Calculated properties

RPBE-D3//r²SCAN+rVV10 run on adsorption structure of SiF₄ on bare, non-hydroxylated β-Si₃N₄(0001), 0.67 intact molecules per nm² (remark: not checked against measurements; partly dissociated, with a bond stretched by over 18%; the surface is metastable, as it has a lower form; at best metastable, as a reacted form is lower in r2SCAN+rVV10) finished: adsorption energy (negative if bound) = -0.39 eV
transition-state theory on PBEsol run on lone Zr ad-atom on Rh(110) (remark: the same calculation in r2SCAN+rVV10 missed its lab check on barriers; the adatom is metastable, as it's lower once it enters or rearranges the surface) finished: rate per path of hopping in the easiest direction (25 °C) = 2.3e+08 s⁻¹, rate per path of hopping in the easiest direction (100 °C) = 1.3e+09 s⁻¹, rate per path of hopping in the easiest direction (250 °C) = 9.8e+09 s⁻¹, rate per path of hopping in the easiest direction (400 °C) = 3e+10 s⁻¹
r²SCAN with a full core hole run on amorphous InGaO_x (In/Ga = 1/2), O atom (neighbours Ga at 1.84 Å (which has 4 O), Ga at 1.87 Å (5 O), Ga at 1.91 Å (4 O)), quenched, defect-free, sample ID 8, 1 eV broadening applied, energy calibrant: measured ZnO peak (remark: such values missed their lab check; a learned potential made the glass) finished: onset of the O K-edge absorption (where the cross-section reaches 0.25 Mb) = 533.47 eV, centroid of the O K-edge absorption (over 528 to 548 eV) = 538.91 eV, peak energy of the O K-edge absorption (the only peak) = 535.9 eV
r²SCAN on r²SCAN+rVV10 geometries run on bare, unpassivated (0001) surface of the α polymorph of Al₂O₃, adsorbed product of the step CCTBA → CO* + C11H10Co2O5* (CCTBA dissociates at its Co-C bond), adsorbed at a surface density of 0.73 × 10¹⁴ per cm² (remark: the product may have lower forms) finished: shift of the vacuum level by the adsorbate (relative to the adsorbate-free surface) = -0.12 eV